VAu [Pmma] was studied in GGA-PBEsol, where its mass per unit volume equals 13.91 g/cc, its average nearest-neighbor distance equals 2.699 angstrom, its lattice parameter along the a axis equals 4.436 angstrom, its unit-cell parameter b equals 2.704 angstrom, its cell length c equals 4.934 angstrom and its average Au-site bond length (12 nearest neighbors) equals 2.763 angstrom. Ca4Ag3AuSb4 [Imm2] was studied in r²SCAN, where its mass per unit volume equals 6.282 g/cc, its average nearest-neighbor distance equals 2.920 angstrom, its lattice parameter along the a axis equals 4.698 angstrom, its unit-cell parameter b equals 16.18 angstrom, its cell length c equals 8.124 angstrom and its average Sb-site bond length (3 nearest neighbors) equals 2.711 angstrom. NaRuPb2O6 [R3] was studied in r²SCAN, where its mass per unit volume equals 7.814 g/cc and its lattice parameter along the a axis equals 5.648 angstrom. AgPd [P4/mmm] (3/3 superlattice) was studied in r²SCAN, where its mass per unit volume equals 11.11 g/cc, its average nearest-neighbor distance equals 2.795 angstrom, its lattice parameter along the a axis equals 2.820 angstrom, its cell length c equals 12.08 angstrom, its average distance between Ag and its 12 nearest neighbours equals 2.861 angstrom and its average distance between Pd and its 12 nearest neighbours equals 2.799 angstrom. Within r²SCAN, CaAs2 [Cmcm] is found to have a mass per unit volume of 4.675 g/cc, an average nearest-neighbor distance of 2.802 angstrom, a lattice parameter along the a axis of 4.214 angstrom, a unit-cell parameter b of 16.79 angstrom, a cell length c of 3.814 angstrom and a shortest distance between calcium and a neighbouring atom of 3.035 angstrom. Within r²SCAN, Fr2S3 [Cmc21] is found to have a mass per unit volume of 4.852 g/cc, an average nearest-neighbor distance of 2.667 angstrom, a lattice parameter along the a axis of 7.817 angstrom, a unit-cell parameter b of 11.43 angstrom, a cell length c of 8.311 angstrom and an average nearest-neighbor distance for sulfur atoms of 2.089 angstrom. AlGa3TeSe2S [Pm] was studied in r2SCAN+D3(BJ), where its mass per unit volume equals 4.472 g/cc, its average nearest-neighbor distance equals 2.423 angstrom, its lattice parameter along the a axis equals 6.540 angstrom, its unit-cell parameter b equals 3.802 angstrom, its cell length c equals 8.546 angstrom and its lattice parameter β (conventional cell) equals 104.6 degrees. ScGa5N6 [P-4m2] was studied in r²SCAN, where its mass per unit volume equals 5.540 g/cc, its average nearest-neighbor distance equals 1.970 angstrom, its lattice parameter along the a axis equals 3.230 angstrom, its cell length c equals 13.72 angstrom and its average Ga-site bond length (4 nearest neighbors) equals 1.961 angstrom. KLiCdS2 [I-4m2] was studied in HSE, where its mass per unit volume equals 3.130 g/cc, its average nearest-neighbor distance equals 2.738 angstrom, its lattice parameter along the a axis equals 4.160 angstrom, its cell length c equals 13.65 angstrom and its average Cd-site bond length (4 nearest neighbors) equals 2.539 angstrom. Within HSE, La2Al2Se3S [Cm] is found to have a mass per unit volume of 5.166 g/cc, an average nearest-neighbor distance of 2.605 angstrom, a lattice parameter along the a axis of 8.484 angstrom, a unit-cell parameter b of 8.259 angstrom, a cell length c of 5.975 angstrom and a lattice parameter β (conventional cell) of 112.7 degrees. Zr4AgZn [P4/mmm] was studied in r²SCAN, where its mass per unit volume equals 7.155 g/cc, its average nearest-neighbor distance equals 2.968 angstrom, its lattice parameter along the a axis equals 3.278 angstrom, its cell length c equals 11.63 angstrom and its average Zr-site bond length (12 nearest neighbors) equals 3.126 angstrom. Cs3RbAu2As2 [Pm] was studied in r²SCAN, where its mass per unit volume equals 5.902 g/cc, its average nearest-neighbor distance equals 3.083 angstrom, its lattice parameter along the a axis equals 6.560 angstrom, its unit-cell parameter b equals 6.750 angstrom, its cell length c equals 6.929 angstrom and its lattice parameter β (conventional cell) equals 109.5 degrees. rock-salt mercury(II) oxide was studied in r2SCAN+D3(BJ) (remark: doubtful: two programs disagree under rev-vdW-DF2), where its mass per unit volume equals 12.55 g/cc. When HgO (montroydite, orthorhombic, Pnma) is measured, the density is 11.1 g/cm³ (277 K). AsF3 (arsenic trifluoride) [Ama2] was studied in HSE06+D3, where its mass per unit volume equals 3.201 g/cc, its average nearest-neighbor distance equals 1.748 angstrom, its lattice parameter along the a axis equals 7.204 angstrom, its unit-cell parameter b equals 7.463 angstrom, its cell length c equals 5.092 angstrom and its average As-site bond length (3 nearest neighbors) equals 1.748 angstrom. AlMoPt6 [P4/mmm] was studied in r²SCAN, where its mass per unit volume equals 17.86 g/cc, its average nearest-neighbor distance equals 2.761 angstrom, its lattice parameter along the a axis equals 3.910 angstrom, its cell length c equals 7.865 angstrom and its average Al-site bond length (12 nearest neighbors) equals 2.779 angstrom. Within r²SCAN, VCo2Zn [P4/mmm] is found to have a mass per unit volume of 8.479 g/cc, an average nearest-neighbor distance of 2.441 angstrom, a lattice parameter along the a axis of 2.888 angstrom, a cell length c of 5.501 angstrom and an average Co-site bond length (12 nearest neighbors) of 2.580 angstrom. Within GGA-PBEsol, CsRbPb2I6 [Pmn21] is found to have a mass per unit volume of 5.408 g/cc, an average nearest-neighbor distance of 3.285 angstrom, a lattice parameter along the a axis of 4.744 angstrom, a unit-cell parameter b of 10.34 angstrom, a cell length c of 17.45 angstrom and an I-site bond distance averaged over the first neighbor shell of 3.219 angstrom. Within HSE, Cu8SeO3 [F-43m] is found to have a mass per unit volume of 5.627 g/cc, an average nearest-neighbor distance of 1.906 angstrom, a lattice parameter along the a axis of 9.085 angstrom, an average distance between O and its 4 nearest neighbours of 1.906 angstrom and an average distance between Se and its 4 nearest neighbours of 2.149 angstrom. Within r²SCAN, Au3AgZn2 [P4/mmm] is found to have a mass per unit volume of 14.15 g/cc, an average nearest-neighbor distance of 2.733 angstrom, a lattice parameter along the a axis of 3.045 angstrom, a cell length c of 10.50 angstrom and an average Zn-site bond length (12 nearest neighbors) of 2.822 angstrom. Within GGA-PBEsol, Ru3AlNi2 [P3m1] is found to have a mass per unit volume of 9.874 g/cc, an average nearest-neighbor distance of 2.506 angstrom, a lattice parameter along the a axis of 2.683 angstrom, a cell length c of 12.07 angstrom and an average Al-site bond length (12 nearest neighbors) of 2.599 angstrom. Within r²SCAN, KBa2SbO5 [Immm] is found to have a mass per unit volume of 5.422 g/cc, an average nearest-neighbor distance of 2.262 angstrom, a lattice parameter along the a axis of 4.091 angstrom, a unit-cell parameter b of 6.416 angstrom, a cell length c of 12.03 angstrom and an average Sb-site bond length (6 nearest neighbors) of 2.015 angstrom. Within r2SCAN+rVV10, SnMoTe4 [Cm] is found to have a mass per unit volume of 7.042 g/cc, an average nearest-neighbor distance of 2.770 angstrom, a lattice parameter along the a axis of 13.02 angstrom, a unit-cell parameter b of 3.707 angstrom, a cell length c of 7.257 angstrom and a lattice parameter β (conventional cell) of 102.5 degrees. Within r²SCAN, ceria (CeO2) [Fm-3m] (-1% biaxial strain in the (001) plane) is found to have a mass per unit volume of 7.221 g/cc, an average nearest-neighbor distance of 2.343 angstrom, a d_min(O–first shell) of 2.343 angstrom, a first-shell O bond distance (max.) of 2.343 angstrom and a strain perpendicular to the (001) plane of 0.603 %. When unstrained CeO2 (Fm-3m) is measured, the density is 7.3 g/cm³ (given as specific gravity). CsGaSbH [P3m1] was studied in r²SCAN, where its mass per unit volume equals 4.726 g/cc, its average nearest-neighbor distance equals 2.198 angstrom, its lattice parameter along the a axis equals 4.442 angstrom, its cell length c equals 6.691 angstrom and its average Cs-site bond length (3 nearest neighbors) equals 2.835 angstrom.